[HSE06] HfCoNiGa (space group F-43m), (110) surface, 6.3 Å film: density of states within about 0.2 eV of the Fermi level = 0.274 states/eV per atom, spin polarisation near the Fermi level = 5.46 %, largest spin moment on one atom = 1.721 μB
[WC] C54 TiGe2 (space group #70), (001) face, film thickness 8.7 Å: density of states within about 0.2 eV of the Fermi level = 0.935 states/eV per atom
[MGGAC] ZrCaP (space group #129), (100) face, film thickness 14.4 Å: density of states within about 0.2 eV of the Fermi level = 0.522 states/eV per atom
[LDA] CuY2Se (space group #63), (100) face, film thickness 7.7 Å: density of states within about 0.2 eV of the Fermi level = 0.981 states/eV per atom
[PBEsol] Al6Cu3Ni (space group #156), (11-20) face, film thickness 4.1 Å: density of states within about 0.2 eV of the Fermi level = 0.381 states/eV per atom
[HSE06] GaNbZr (space group #139), (100) face, film thickness 7.6 Å: density of states within about 0.2 eV of the Fermi level = 0.748 states/eV per atom
[rMGGAC] NbSn2S6 (space group R-3), sheet, 2 layers: density of states within about 0.2 eV of the Fermi level = 0.228 states/eV per atom
[SOGGA] Zn2Ag2La, (100) thin film, around 8 Å in thickness, indices relative to the ordered structure's axes, outermost Ag exchanged for Hg (remark: doubtful): density of states within about 0.2 eV of the Fermi level = 0.663 states/eV per atom
[rVV10] VNbS5 (space group #11), two-dimensional crystal, 2-layer-thick film: density of states within about 0.2 eV of the Fermi level = 0.406 states/eV per atom
[HSE06] Zn4Cu2La (space group #139), (101) face, film thickness 4.0 Å: density of states within about 0.2 eV of the Fermi level = 0.511 states/eV per atom
[r2SCAN] Mg3Zn9Al2 (space group Immm), (010) surface, 9.5 Å film (remark: doubtful): density of states within about 0.2 eV of the Fermi level = 0.310 states/eV per atom
[HSE12s] ordered LaIn0.25Ga0.75 (space group #166), (11-20) face, film thickness 10.6 Å (remark: doubtful: the cells may differ in a second way, such as a distortion that only some of them made, so their differences needn't come from the stated change): density of states within about 0.2 eV of the Fermi level = 0.584 states/eV per atom
[HSE06] Sn2Ag4Au3 (space group #12): density of states within about 0.2 eV of the Fermi level = 0.286 states/eV per atom
[r2SCAN] Al3CuY2 (space group #8), (010) face, film thickness 6.6 Å: density of states within about 0.2 eV of the Fermi level = 0.582 states/eV per atom
[PBEsol] Mn2As, (110) thin film, ~8 Å thick, outermost Mn replaced by Co (remark: doubtful): density of states within about 0.2 eV of the Fermi level = 0.903 states/eV per atom, spin polarisation near the Fermi level = -5.49 %, largest spin moment on one atom = 2.411 μB
[N12] inverse Heusler GaNiFe2: density of states within about 0.2 eV of the Fermi level = 0.636 states/eV per atom, mean Fermi velocity = 3.281 10⁵ m/s, spin polarisation near the Fermi level = -23.31 %, largest spin moment on one atom = 2.509 μB
[r2SCAN] Zn6PdSc2 (space group #12): density of states within about 0.2 eV of the Fermi level = 0.450 states/eV per atom
[HISS] Mo3BaSe3 (space group #176), (10-10) face, film thickness 7.7 Å: density of states within about 0.2 eV of the Fermi level = 0.207 states/eV per atom
[r2SCAN] TiPdGe (space group P63mc): density of states within about 0.2 eV of the Fermi level = 0.364 states/eV per atom
[HSE06] Ni3Ru5 (space group #187): density of states within about 0.2 eV of the Fermi level = 0.726 states/eV per atom
[PBEsol] Ag2Pt (space group #10), (100) face, film thickness 6.9 Å: density of states within about 0.2 eV of the Fermi level = 0.428 states/eV per atom
[r2SCAN] Cu9Ca2Sr (space group #12), (100) face, film thickness 12.6 Å (remark: doubtful: the k-mesh, or the interpolation on it, may be too coarse): density of states within about 0.2 eV of the Fermi level = 0.362 states/eV per atom
[HSEsol] AlCu2LaMg (space group #119), (100) face, film thickness 6.2 Å (remark: doubtful): density of states within about 0.2 eV of the Fermi level = 0.730 states/eV per atom
[PBEsol] WMoSiGe3 (space group Cm), (010) surface, 8.2 Å film: density of states within about 0.2 eV of the Fermi level = 0.609 states/eV per atom
[PBEsol] FeWBaP2 (space group #119): density of states within about 0.2 eV of the Fermi level = 0.644 states/eV per atom, spin polarisation near the Fermi level = -10.51 %, largest spin moment on one atom = 1.854 μB
[r2SCAN] NbW2Mo, (010) film, about 9 Å thick (on the ordered crystal's own axes), with Ta for the outermost Mo: density of states within about 0.2 eV of the Fermi level = 0.635 states/eV per atom
[r2SCAN] RhIr2Fe (space group #119), (100) face, film thickness 5.6 Å: density of states within about 0.2 eV of the Fermi level = 1.128 states/eV per atom, spin polarisation near the Fermi level = -12.03 %, largest spin moment on one atom = 3.369 μB
[HISS] IrPt3Ni3 (space group R-3), (0001) surface, 8.6 Å film: density of states within about 0.2 eV of the Fermi level = 0.215 states/eV per atom, spin polarisation near the Fermi level = -18.05 %, largest spin moment on one atom = 1.379 μB
[HISS] MoGeSi (space group #129), (100) face, film thickness 5.1 Å: density of states within about 0.2 eV of the Fermi level = 0.330 states/eV per atom
[HSE06] Ga3PdPt2Mg3 (space group #189), (10-10) face, film thickness 18.1 Å (remark: doubtful): density of states within about 0.2 eV of the Fermi level = 0.283 states/eV per atom
[r2SCAN] Cr3V3Ge2 (space group #155), (10-10) face, film thickness 3.8 Å: density of states within about 0.2 eV of the Fermi level = 0.974 states/eV per atom
[r2SCAN+SOC] InZr3C (space group #12): density of states within about 0.2 eV of the Fermi level = 0.409 states/eV per atom